Computed values

orthorhombic B3GeO7Rb (Pna21, no. 33)
functional: DFT (r2SCAN)
largest shear thickness coupling k2: 0.9 %
largest clamped film e31f: 0.14 C/m²
largest harvesting figure: 0.4 GPa

perovskite GaO3Y (Pnma, no. 62)
functional: DFT (r2SCAN)
strongest infrared line: 319 cm-1
strongest infrared line's intensity: 716 km/mol
total infrared intensity: 4087 km/mol
highest polar longitudinal frequency: 666 cm-1

CuMgP4O12 (C2/c)
functional: DFT (r2SCAN)
percent change of axes for 1 percent of volume (a): 0.42
percent change of axes for 1 percent of volume (b): 0.24
percent change of axes for 1 percent of volume (c): 0.39

Gd2Ge2O7 (P1)
functional: DFT (r2SCAN)
energy above hull: 8 meV/atom
cohesive energy: 6.02 eV/atom
density: 6.63 g/cm³
observed: Gd2Ge2O7 (phase not stated): density 6.7 g/cm³

monoclinic KNaO6V2 (C2/c, no. 15)
functional: DFT (r2SCAN)
rms displacement along one axis at 298 K (K): 0.146 Å
rms displacement along one axis at 298 K (Na): 0.129 Å
rms displacement along one axis at 298 K (V): 0.104 Å
rms displacement along one axis at 298 K (O): 0.133 Å

orthorhombic CsS4SiTm (P212121, no. 19)
functional: r2SCAN+rVV10
isochoric specific heat at 298 K: 0.336 J/(g K)

monoclinic HNa2O4P (P21/c, no. 14)
functional: DFT (r2SCAN)
electron Frohlich coupling: 3.31
electron polaron binding: 203 meV
electron polaron mass: 1.0 m_e
mean longitudinal polar phonon: 59 meV

monoclinic B2Ba2NiO6 (C2/m, no. 12), for T = 300 K
functional: r2SCAN+U
frequency below which heat is carried (50%): 61 cm-1
frequency below which heat is carried (90%): 199 cm-1

triclinic Li4O5W (P-1, no. 2), p-type carriers
functional: r2SCAN + SOC
Seebeck coefficient at 300 K (doping 1e+18 per cm³): 765 μV/K
Seebeck coefficient at 300 K (doping 1e+19 per cm³): 566 μV/K
Seebeck coefficient at 300 K (doping 1e+20 per cm³): 369 μV/K
Seebeck coefficient at 300 K (doping 1e+21 per cm³): 176 μV/K

tetragonal YOF (P4/nmm), holes
functional: r2SCAN + SOC
Seebeck coefficient at 900 K (doping 1e+18 per cm³): 870 μV/K
Seebeck coefficient at 900 K (doping 1e+19 per cm³): 672 μV/K
Seebeck coefficient at 900 K (doping 1e+20 per cm³): 474 μV/K
Seebeck coefficient at 900 K (doping 1e+21 per cm³): 275 μV/K

monoclinic BiIn3S6 (P21/m, no. 11)
functional: r2SCAN + SOC
undoped carriers of each sign (900 K): 1.9e+16 per cm³

monoclinic Bi2ClInS4 (C2/m, no. 12), for T = 300 K
functional: r2SCAN+rVV10
frequency below which heat is carried (50%): 43 cm-1
frequency below which heat is carried (90%): 175 cm-1